First-principles data

At the DFT (LDA) level, Cd1 Hg1 S1 Se1 (P3m1, #156) shows a lowest Γ-point phonon frequency excluding acoustic modes (imaginary reported as negative) of 28.59 cm⁻¹.
At the hybrid DFT (HSE06) level, the (0001) surface plane of beta-MoSi2 (P6_222, #180) (13.1 Å thin film) shows a calculated E_gap of 0.00 eV.
At the DFT-PBEsol level, Ba2 O6 Ru1 Zr1 (P4/mmm, #123) shows a volume per atom of 13.6 Å³/atom.
At the DFT-PBE level, a gallium atom occupying a silicon lattice site in Ge1 Si1 W1 (Cmmm, #65) (site fraction 1/12) (remark: doubtful: it includes the strain energy of another functional's geometry) shows an energy of substitution of 0.33 eV.
According to DFT-PBE, the (010) surface plane of Mo1 Nb2 W1 (Cmm2, #35) (4.6 Å thin film) has a work function φ of 4.45 eV.
At the DFT (r2SCAN) level, the (101) surface plane of Ni2 Se2 Tl1 (I4/mmm, #139) (7.3 Å thin film) (remark: doubtful: it includes the strain energy of another functional's geometry) shows a surface energy per unit area of 0.43 J m-2.
According to SevenNet-0 (machine-learned potential), the (100) surface plane of Hf1 Ni1 Si2 (Pmn2_1, #31) (5.7 Å thin film) has a surface energy per unit area of 1.18 J m-2.
According to rev-vdW-DF2, Br4 Pb1 Sn1 (C2/m, #12) has an average layer-to-layer distance of 6.312 Å.
According to DFT (r2SCAN), the (10-10) surface of AgZn2 (P63/mmc) (8.8 Å film) has a D(E) averaged from about 0.2 eV below to about 0.2 eV above EF of 0.361 states/eV per atom.
At the r2SCAN+D3(BJ) level, a sheet of W2Mo2S5Se3 (Cm) (1 layer) (remark: doubtful) shows an E_vac − E_VBM of 5.52 eV.
According to PBE+D3(BJ), Nb1 S2 (Cm, #8) (remark: doubtful) has a D(E) averaged from about 0.4 eV below to about 0.4 eV above EF of 0.683 states/eV per atom.
According to DFT-PBE, a bromine atom occupying a sulfur lattice site (next to 3 Al and 1 Ga) in Al1 Ga1 S3 (P-1, #2) (site fraction 1/18) has a ⟨d⟩ from the doped site to its 4 NNs of 2.843 Å.